Simulation summary

formula	system	functional	remark	average coordination number of C by W	average coordination number of W by C	mean number of like neighbours per W atom
amorphous phase of W₂C	nonmagnetic calculation, bond cutoff 0.45 Å above the sum of the covalent radii	r²SCAN	a learned potential made the glass	6.04	3.02	11.52